Computed values

| Crystal | Space group | System | Method | Remark | Result |
|---|---|---|---|---|---|
| MoSeTe | C2/m, No. 12 | - | rev-vdW-DF2 | - | E_form -0.4 eV/atom |
| Ge2PBr | - | substitutional silicon impurity at the phosphorus site (SiP) in a sheet, biaxially strained in plane by +2%, doped at 1 in 8 | PBEsol | - | lattice constant a 3.805 Å; b 4.505 Å; vertical distance between the top and bottom atoms 8.454 Å; ⟨d⟩ from the doped site to its 4 NNs 2.455 Å; areal strain based on area per atom 0.000 % |
| W2NbMoGe2Si6 | Pm | - | PET-MAD-S 1.6 (machine-learned potential) | - | E_form -0.3 eV/atom |
| MoN | P63/mmc | neutral Mo vacancy (site 1 of 2), 32-atom cell | LDA | - | DOS near E_F (about ±0.4 eV) 0.408 states/eV per atom |
| VSn2PtS8 | P2, No. 3 | - | PBE+D3(BJ) | - | lattice constant a 5.396 Å; b 7.187 Å; length of lattice vector c 6.206 Å; ρ 5.108 g/cm3; β (conventional cell) 91.87 deg |
| WC-type NbN | P-6m2 | Bi substituting for Nb, 25% Bi | PBEsol | - | lattice constant a 3.035 Å; length of lattice vector c 2.985 Å; ⟨d⟩ from the doped site to its 6 NNs 2.426 Å; volume change per atom 11.99 % |
| (111) elemental silicon-I surface | - | 18.9-Å-thick slab passivated with hydrogen | PBE | - | CBM depth below vacuum 3.9 eV |
| (010) CoCuSi2 surface | Pmc2_1, No. 26 | t_film = 16.9 Å | AM05 | doubtful: it includes the strain energy of another functional's geometry | surface energy 2.0 J m⁻² |